Calculated properties

According to HSE06-D3(BJ)//r²SCAN+rVV10 with a ωB97M-V cluster correction, the etch step (*O)3Si(CH3) + HF(g) + H2O(g) → (*O)2SiF(CH3) + *OH + H2O(g) (HF breaking the Si-O back bond, with H2O as the proton's relay) on low-cristobalite SiO2(101) carrying 4.9 single silanol (≡Si–OH) sites per nm² (1.63 nm² slab model) (remark: not checked against measurements) has an energy change on co-adsorbing the two unreacted molecules (negative means bound) of -1.26 eV, an E(separated products) − E(separated reactants) of 0.66 eV and an energy of the adsorbed products relative to the separated reactants of 0.25 eV.